At the SevenNet-l3i5 (machine-learned potential) level, orthorhombic W₂GeSi₃ (Immm) shows an E_form of -0.24 eV/atom.